First-principles data

With r2SCAN+rVV10, we obtain for the short-circuited V/BaTiO$_3$/V heterostructure (tetragonal P4mm film, all layers (001)-oriented) (17 cation planes thick, ending in BaO, bcc V strained to fit the film, abrupt single-domain model, polarity named as it started, planes counted from the interface that the polarization points away from) (remark: not checked against measurements; the electrode is strained by up to 5.9%; the film lost most of its polarization as it relaxed) an out-of-plane polar cation-anion offset in cation plane 1 of 0.51 Å, an out-of-plane polar cation-anion offset in cation plane 2 of 0.22 Å, an out-of-plane polar cation-anion offset in cation plane 3 of 0.18 Å, an out-of-plane polar cation-anion offset in cation plane 4 of 0.17 Å, an out-of-plane polar cation-anion offset in cation plane 5 of 0.13 Å and an out-of-plane polar cation-anion offset in cation plane 6 of 0.13 Å. Calculations on a SrRuO$_3$/t-PbTiO$_3$ (P4mm)/SrRuO$_3$ (001) junction with RuO$_2$-terminated electrodes at zero bias (short circuit) (17 cation planes thick, ending in PbO, cubic perovskite SrRuO3 strained to fit the film, abrupt single-domain model, with Ba in place of all the outermost cations at its top interface, polarized away from the top interface, planes counted from the interface that the polarization points away from) with r2SCAN+rVV10 (remark: not checked against measurements) yield an out-of-plane polar cation-anion offset in cation plane 1 of 0.24 Å, an out-of-plane polar cation-anion offset in cation plane 2 of 0.25 Å, an out-of-plane polar cation-anion offset in cation plane 3 of 0.24 Å, an out-of-plane polar cation-anion offset in cation plane 4 of 0.22 Å, an out-of-plane polar cation-anion offset in cation plane 5 of 0.26 Å and an out-of-plane polar cation-anion offset in cation plane 6 of 0.22 Å.